Within r2SCAN meta-GGA, Zr₂TiNbO (space group P4/mmm) is found to have an unscreened Drude plasma energy of 4.64 eV, a lowest principal unscreened plasma frequency of 4.48 eV, a ħω of the lowest plasmon of 8.82 eV, a −Re(ε)/Im(ε) at a wavelength of 633 nm of 0.11, a solar energy absorption of an opaque layer of 38 % and a visible light transmittance of a 10 nm film of 21 %.
Within r2SCAN meta-GGA, MnZn₂Ga (space group P4/mmm) is found to have an electronic density of states at the Fermi level N(E_F) of 0.31 per eV per atom.